formula & space group & system & functional & remark & result \\
\hline
β-Si3N4(0001) with 6.0 NH2 and 6.0 NH per nm² & - & band of the rock of NH2 bonded to Si (one mode per cell) at the reacting site before the step N-H* + N-HfCl3* → (N)2HfCl2* + HCl (earlier: HfCl4 binds at N-H and loses Cl as HCl), 1.5 nm² cell & rev-vdW-DF2 & such values missed their lab check in r2SCAN+rVV10; less sure, as it couples to atoms that were held & harm. freq. 800 cm⁻¹ \\
OH-terminated amorphous InGaZnO$_{4}$ (6.9 OH nm⁻²) & - & band of the Si-O stretch of O bonded to Ga and Si (mixed with the Ga-O stretch of O bonded to Ga and Si; one mode per cell) at the reacting site before the step O-H* + O-SiH2(NHtBu)* → (O)2SiH2* + tBuNH2 (earlier: SiH2(NHtBu)2 binds at O-H and loses NHtBu as tBuNH2), lateral cell size 1.2 nm² & DFT-PBEsol & such values missed their lab check in r2SCAN+rVV10; one small patch, and a learned potential made the glass & harm. freq. 957 cm⁻¹ \\
amorphous SiO2 with 4.1 OH per nm² & - & band of the bend of CH bonded to two C and Hf (the 5th highest in wavenumber of 6 such; 2 modes per cell) at the reacting site before the step O-H* + (O)2Hf(C5H5)(NMe2)* → (O)3Hf(C5H5)* + HNMe2 (earlier: HfCp(NMe2)3 binds at O-H and loses NMe2 as HNMe2, then the grafted group loses NMe2 as HNMe2 to another O-H), 1.5 nm² cell & rev-vdW-DF2 & such values missed their lab check in r2SCAN+rVV10; one small patch, and a learned potential made the glass & ω$_{harm}$ (intensity-weighted mean) 896 cm⁻¹ \\
zinc-blende AlAs & F-43m & Be on Al's site next to a vacancy of As, charge -1, Cs symmetry, local vibrational mode: the 3rd highest of 3, in a phonon gap & PBEsol at r2SCAN's lattice & its lab check passed, but had no case like this & vibrational wavenumber in the harmonic approximation using a cell with 64 sites and a single k point 277 cm⁻¹ \\
zinc-blende GaAs & F-43m & Ga on As's site next to Si on As's site, charge -1, Cs symmetry, local vibrational mode: the highest of 3 & RPBE at r2SCAN's lattice & the structure may be metastable in r2SCAN & vibrational wavenumber in the harmonic approximation using a cell with 64 sites and a single k point 391 cm⁻¹ \\
pristine α-Al$_{2}$O$_{3}$(0001) & - & band of the antisymmetric deformation of CH3 bonded to Si (the higher in wavenumber of 2 such; one mode per cell) at the reacting site after the step SiMe3Cl → SiMe3* + Cl*, lateral cell size 1.4 nm² & DFT-PBEsol & such values missed their lab check in r2SCAN+rVV10; other bonds also changed, which the equation doesn't show; the product may have lower forms & harm. freq. 1440 cm⁻¹ \\
bare InP(110) & - & band of the Hf-Cl stretch of Cl bonded to Hf (one mode per cell) at the reacting site after the step HfCl4 → HfCl3* + Cl*, 1.5 nm² cell & rev-vdW-DF2 & the product may have lower forms & harm. freq. 397 cm⁻¹ \\
clean (0001) surface of ruthenium & - & band of the bend of CH bonded to two C, Pt and Ru (mixed with the C-C stretch of CH bonded to two C, Pt and Ru; the 5th highest in wavenumber of 8 such; 2 modes per cell) at the reacting site after the step Pt(MeCp)Me3 → C9H15Pt* + H* (Pt(MeCp)Me3 dissociates at a C-H bond of the ring's methyl), lateral cell size 1.0 nm² & rev-vdW-DF2 & such values missed their lab check in r2SCAN+rVV10; the product may have lower forms & ω$_{harm}$ (intensity-weighted mean) 994 cm⁻¹ \\
adsorbate-free Si$_{0.25}$Ge$_{0.75}$(001)-2×1 & - & band of the wag of PH2 bonded to Si (one mode per cell) at the reacting site after the step PH3(g) → PH2* + H* (at the two atoms of one dimer (bare Si and bare Si)), lateral cell size 2.5 nm² & DFT-PBEsol & the product may have lower forms & harm. freq. 604 cm⁻¹ \\
clean (111) surface of iridium & - & band of the antisymmetric N-C stretch of CH3 bonded to N (mixed with the rock of CH3 bonded to N; the higher in wavenumber of 2 such; 3 modes per cell) at the reacting site after the step Hf(NMe2)4 → Hf(NMe2)3* + NMe2*, lateral cell size 1.0 nm² & r2SCAN+rVV10 & such values missed their lab check in r2SCAN+rVV10; the product may have lower forms & ω$_{harm}$ (intensity-weighted mean) 1167 cm⁻¹ \\
amorphous HfO2 with 6.7 OH per nm² & - & band of the bend of OH bonded to two Hf (the 4th highest in wavenumber of 5 such; one mode per cell) at the reacting site after the step O-H* + O-HfCl3* → (O)2HfCl2* + HCl (earlier: HfCl4 binds at O-H and loses Cl as HCl), 1.2 nm² cell & r2SCAN+rVV10 & such values missed their lab check in r2SCAN+rVV10; one small patch, and a learned potential made the glass; the product may have lower forms & harm. freq. 755 cm⁻¹ \\
ZnO (zinc oxide) & - & S$_\text{O}$–Cu$_\text{Zn}$ center, charge +2, C1 symmetry, local vibrational mode: the 3rd highest of 3 found about its light atoms, mostly of atoms other than the defect's S, in a phonon gap & PBEsol at r2SCAN's lattice & its lab check passed, but had no case like this & harm. freq. 278 cm⁻¹ \\
4H-silicon carbide & - & F$_\text{i}$–Be$_\text{Si}$ center, 4H polytype, charge 0, Cs symmetry, local vibrational mode: the only one & DFT-r2SCAN & may lie within the host's longitudinal optical band & harm. freq. 1006 cm⁻¹ \\
bare Mo(110) & - & band of the bend of CH bonded to two C and two Mo (mixed with the C-C stretch of C bonded to three C and Mo; one mode per cell) at the reacting site after the step Pt(MeCp)Me3 → Pt(MeCp)Me2* + Me*, 1.1 nm² cell & rev-vdW-DF2 & such values missed their lab check in r2SCAN+rVV10; other bonds also changed, which the equation doesn't show; the product may have lower forms & harm. freq. 748 cm⁻¹ \\
Si(100)-(2×1)-H phase with all dimers doubly occupied as H–Si–Si–H & - & band of the symmetric stretch of H bonded to two B (the lower in wavenumber of 2 such; one mode per cell) at the reacting site after the step Si-H* + B2H6 → Si-B2H5* + H2, lateral cell size 1.2 nm² & DFT-PBEsol & the product may have lower forms & harm. freq. 1996 cm⁻¹ \\
Ge (germanium) & - & Si$_\text{Ge}$–Sb$_\text{Ge}$ center, at the measured lattice, charge +1, C3v symmetry, local vibrational mode: the 2nd highest of 2, mainly a stretch of Sb-Si & DFT-HSE06 & - & vibrational wavenumber in the harmonic approximation using a cell with 64 sites and a single k point 366 cm⁻¹ \\
clean (111) surface of aluminum & - & band of the skeletal bend at N bonded to Al, two C and Hf (mixed with the rock of CH3 bonded to N; the higher in wavenumber of 2 such; one mode per cell) at the reacting site after the step Hf(NMe2)4 → Hf(NMe2)3* + NMe2*, lateral cell size 1.1 nm² & rev-vdW-DF2 & such values missed their lab check in r2SCAN+rVV10; the product may have lower forms & harm. freq. 465 cm⁻¹ \\
ZnSe (zinc selenide) & - & point defect P$_\text{Se}$, charge -1, Td symmetry, local vibrational mode: the only one, 3-fold degenerate & PBEsol at r2SCAN's lattice & - & vibrational wavenumber in the harmonic approximation using a cell with 64 sites and a single k point 362 cm⁻¹ \\
GaN (gallium nitride) & - & N$_\text{i}$–B$_\text{Ga}$ center, charge -1, Cs symmetry, local vibrational mode: the 2nd highest of 10, shared by the defect's N and B & DFT-r2SCAN & - & harm. freq. 900 cm⁻¹; harmonic wavenumber ν̃ after ¹¹B → ¹⁰B isotope substitution of the defect boron atom 909 cm⁻¹; harmonic vibrational frequency with the defect's ¹⁴N replaced by ¹⁵N 890 cm⁻¹; ω$_{harm}$ (¹⁴N → ¹⁵N at an N 1.48 Å from the defect N) 892 cm⁻¹ \\
cubic yttrium oxide & Ia$\bar{3}$ & Si$_\text{Y}$–N$_\text{O}$ center, charge +1, C1 symmetry, local vibrational mode: the 3rd highest of 5, shared by the defect's Si and N & DFT-r2SCAN & its lab check passed, but had no case like this & harm. freq. 757 cm⁻¹; ω$_{harm}$ (defect ²⁸Si → ³⁰Si) 747 cm⁻¹; harmonic vibrational frequency with the defect's ¹⁴N replaced by ¹⁵N 754 cm⁻¹; harmonic vibrational frequency with ¹⁸O substituted for ¹⁶O at an O site 1.69 Å from the defect Si atom 738 cm⁻¹ \\
zinc-blende Si$_{0.5}$Ge$_{0.5}$ & - & F$_\text{i}$–P$_\text{Ge}$ center, an ordered alloy, charge 0, C3v symmetry, local vibrational mode: the 2nd highest of 5, 2-fold degenerate & PBEsol at r2SCAN's lattice & - & vibrational wavenumber in the harmonic approximation using a cell with 64 sites and a single k point 427 cm⁻¹ \\
bare Rh(111) & - & band of the antisymmetric deformation of CH3 bonded to N (the lower in wavenumber of 2 such; 2 modes per cell) at the reacting site before the step NMe2* + H* → HNMe2 (earlier: HNMe2 dissociates at a bond to H), 1.0 nm² cell & DFT-PBEsol & such values missed their lab check in r2SCAN+rVV10 & ω$_{harm}$ (intensity-weighted mean) 1304 cm⁻¹ \\
zinc-blende boron arsenide & - & H$_\text{i}$–As$_\text{B}$ center, charge -1, C3v symmetry, local vibrational mode: the 2nd highest of 2, a bend or wag of H across its bond to As, 2-fold degenerate & PBEsol at r2SCAN's lattice & - & vibrational wavenumber in the harmonic approximation using a cell with 64 sites and a single k point 919 cm⁻¹ \\